Computed values

Q: What does DFT (r2SCAN) give for CaPtAl2 intermetallic (space group R3m) (using the BaPtAl2 cell parameters)?
A: The average nearest-neighbor distance is 2.735 Å and the average nearest-neighbor distance at the 11-coordinate Ca site is 3.617 Å.

Task: estimate the DFT (r2SCAN) result for lanthanum iridium gallium antimonide (La2IrGaSb) (space group P4/mmm) (using the La2CoGaSb cell parameters).
Answer: average nearest-neighbor distance 2.673 Å and average nearest-neighbor distance at the 2-coordinate Ir site 2.293 Å